Simulation summary

rev-vdW-DF2 gives a 2D form of Sn2PtS2Se4 (#8) (1L) an electron affinity of 4.88 eV.
DFT-HSE06 predicts that the (10-10) surface plane of HgS (#186) (film thickness 3.7 Å) has an electron affinity of 4.57 eV.
DFT-PBEsol gives the (0001) surface plane of alpha-quartz SiO2 (#154) (film thickness 7.3 Å) an electron affinity of 4.92 eV. Experimentally, SiO2 (amorphous) has an electron affinity of 0.9 eV (298 K).
DFT-PBE predicts that the (010) surface plane of marcasite-type RuTe2 (#58) (film thickness 6.4 Å) has an electron affinity of 4.57 eV.
DFT-PBEsol gives the (11-20) surface of PbZnS2 (R3m) (5.8 Å film) an electron affinity of 3.70 eV.
RPBE gives the (110) surface plane of zinc-blende CdSe (#216) (film thickness 12.9 Å) an electron affinity of 4.18 eV. Measurements on CdSe (P63mc) find an electron affinity of 4.95 eV (approximate value).
DFT-r2SCAN predicts that the (10-11) surface plane of brizziite (NaSbO3) (film thickness 18.0 Å) has an electron affinity of 4.41 eV.
DFT-r2SCAN gives the (100) surface plane of rutile TiO2 (#136) (film thickness 11.5 Å) an electron affinity of 5.59 eV. In experiments on TiO2 (rutile, P42/mnm), the electron affinity is 3.9 eV (approximate).
RPBE predicts that the (10-10) surface plane of R8 Ge (9.3-Å-thick slab passivated with hydrogen) has an electron affinity of 3.87 eV.
DFT-r2SCAN predicts that a 2D form of Tl2O has an electron affinity of 3.75 eV.
rSCAN gives the (11-20) surface of YTeCl (P63mc) (8.5 Å film) an electron affinity of 3.48 eV.
WC predicts that the (110) surface plane of zinc-blende SnC (#216) (5.3-Å-thick slab passivated with hydrogen) has an electron affinity of 2.34 eV.
RPBE gives the (110) surface of PbSnTe2 (P4/mmm) (19.4 Å film) an electron affinity of 3.49 eV.
DFT-PBE gives the (010) surface plane of Ga3PAsSb (#8) (film thickness 8.2 Å) an electron affinity of 3.90 eV.
DFT (LDA) gives a 2D form of HfSSe (#12) (3 layers thick) an electron affinity of 5.41 eV.
HSE06@PBE gives the (100) surface plane of ordered Cd0.5Hg0.5S (#31) (film thickness 8.3 Å) an electron affinity of 4.28 eV.